DFT results

VNbTi2Si4 (Pmmm) (at 2.5 GPa) was studied in PBEsol, where its electronic density of states near the Fermi level (within about 0.2 eV) equals 0.607 states/eV per atom.
NbTiN₂ (P4/mmm) was studied in PET-MAD-S 1.6 (machine-learned potential), where its cell volume per atom equals 10.2 Å³ per atom.
Within SevenNet-l3i5 (machine-learned potential), PbTi2SnO6 (P4/mmm) (remark: without LO-TO splitting) is found to have a highest optical phonon frequency at Γ of 679 cm⁻¹.
Within r2SCAN, yttrium nickel borocarbide (YNi₂B₂C) (I4/mmm) (at a pressure of 6 GPa) is found to have an electronic density of states near the Fermi level (within about 0.2 eV) of 0.444 states/eV per atom.
C (Fd-3m) (+2% biaxial strain in the (001) plane, other dimensions held) was studied in PBE+D3(BJ), where its wavenumber of the lowest-lying optical phonon at the Brillouin zone centre (negative if imaginary) equals 1250 cm⁻¹.
Al₂LuYO₆ (P-3m1) was studied in PBE, where its cell volume per atom equals 11.7 Å³ per atom.
Within rigid-ion Morse (force field), TiSnMg₂O₆ (P4/mmm) (remark: without LO-TO splitting) is found to have a highest optical phonon frequency at Γ of 867 cm⁻¹.
Within r2SCAN, AlGa₂As₃ (I-4m2) (+2% biaxial strain parallel to (001)) is found to have a ΔE vs. the undeformed cell of 6.740 meV atom⁻¹ and a direction-averaged in-plane stress σip (positive for tension) of 2.300 GPa.
Within PBEsol, ordered Si₀.₅Ge₀.₅ (Fmmm) is found to have a cell volume per atom of 22.7 Å³ per atom.
Mn₂PtPd (F-43m) was studied in PBE (remark: not the ground state), where its calculated bandgap equals 0.00 eV.
Within EAM (force field), Cu₃AuMg₂ (R-3m) is found to have a G_VRH of 32.53 GPa, a Hill-averaged Young's modulus of 88.20 GPa, a second-order elastic constant C11 of 135.9 GPa, a second-order elastic constant C12 of 75.01 GPa, a second-order elastic constant C13 of 83.23 GPa and a second-order elastic constant C33 of 172.4 GPa.
Within PBEsol, ordered W₀.₅Mo₀.₅O₃ (P4mm) (+2% biaxial strain parallel to (001)) is found to have a ΔE vs. the undeformed cell of 14.29 meV atom⁻¹ and a direction-averaged in-plane stress σip (positive for tension) of 8.331 GPa.
Within PBEsol, Ba3Sn2 (P43212) (+1% uniaxial strain along [001]) is found to have a calculated minimum direct energy gap of 0.578 eV.
AlNi₃Fe₃Sb (Amm2) (+1.5% biaxial (001) strain at constant perpendicular cell length) was studied in PBE, where its total magnetic moment per atom equals 0.83 μB/atom.
In₂YN₃ (Immm) was studied in PBE (remark: doubtful: the gap is so narrow that the bands may be inverted), where its electron effective mass m* equals 0.08 m_0.
cadmium tin diarsenide (CdSnAs₂) (Aem2) was studied in PBEsol, where its calculated bandgap equals 0.00 eV. In the lab, CdSnAs2 (chalcopyrite, I-42d) shows a band gap of 0.26 eV (0 K).
CuBe4P3 (P-6m2) (at 1 GPa) was studied in PBEsol, where its calculated bandgap equals 0.00 eV.
Within PBEsol, ordered Mg₀.₅Cd₀.₅Te (P3m1) (+1.5% biaxial strain parallel to (0001)) (remark: doubtful) is found to have an average ε∞ of 6.984.
Within PBEsol, ordered Cd₀.₅Zn₀.₅O (P3m1) (+2.4% biaxial strain parallel to (0001)) is found to have a cell volume per atom of 14.2 Å³ per atom.
Within PBE+D3(BJ), TaMo₃S₈ (P-6m2) (same cell size and shape as Mo₃VS₈) is found to have an average distance from each atom to its closest neighbor of 2.407 Å and a mean bond length between the Ta site and its 6 nearest neighbours of 2.435 Å.
ordered Zr₀.₅Ti₀.₅Cu (Cm) (+1% uniaxial strain parallel to [001]) was studied in PBEsol, where its electronic density of states near the Fermi level (within about 0.4 eV) equals 1.013 states/eV per atom, its largest local spin magnetic moment μ_spin equals 0.000 μB, its ΔE vs. the undeformed cell equals -0.885 meV atom⁻¹ and its uniaxial stress (tension positive) equals -0.121 GPa.
Within LDA, GaAl2Sb3 (P3m1) is found to have a hole effective mass (harmonic mean over directions) of 0.119 m_0.
CoCr₃Li₄O₈ (P2) was studied in PBE+U, where its E_form equals -2.25 eV/atom.
TiHf₂Se₄Te₂ (P3m1) (+2.4% biaxial strain parallel to (0001)) was studied in r2SCAN+D3(BJ), where its lattice constant a equals 3.842 Å, its c equals 18.88 Å, its density ρ equals 6.717 g/cm^3, its average distance from each atom to its closest neighbor equals 2.690 Å, its shortest Ti nearest-neighbour distance equals 2.570 Å and its longest Ti bond length in the first coordination shell equals 2.825 Å.
ordered Ga₀.₂₅Al₀.₇₅As (Pmm2) was studied in MACE-MPA-0 (machine-learned potential) (remark: doubtful: it relaxed to a cell whose proportions differ from the given one's by over 8%), where its E_form equals -0.21 eV/atom.
Within SevenNet-l3i5 (machine-learned potential), CsCl-type RuAl (-3% strain along the [111] axis, no transverse cell relaxation) (remark: without LO-TO splitting) is found to have a highest optical phonon frequency at Γ of 302 cm⁻¹.
Within PBEsol, chalcopyrite copper gallium disulfide is found to have a lattice constant a of 5.280 Å, a c of 10.48 Å, a density ρ of 4.486 g/cm^3 and an average distance from each atom to its closest neighbor of 2.274 Å. Experimentally, it has a = 5.36, c = 10.49 Å (chalcopyrite, 298 K) and a density of 4.35 g/cm³ (gallite, calculated from X-ray cell).
ordered Hf₀.₂₅Ti₀.₇₅C (C2/m) was studied in PBE, where its electronic density of states near the Fermi level (within about 0.2 eV) equals 0.148 states/eV per atom.
V₂CoS₂Se₂ (Cm) was studied in LDA, where its shortest V nearest-neighbour distance equals 2.257 Å and its longest V bond length in the first coordination shell equals 2.798 Å.
A sheet of WVTe4 was studied in BLYP, where its work function Φ equals 4.54 eV.
NbSi₄C₅ (I-4m2) (+1% uniaxial strain parallel to [001]) was studied in BLYP, where its electronic density of states near the Fermi level (within about 0.2 eV) equals 0.354 states/eV per atom.
Within PBEsol, Al3SbAs2 (P3m1) (on the lattice of Ga3SbAs2) is found to have a calculated bandgap of 0.50 eV.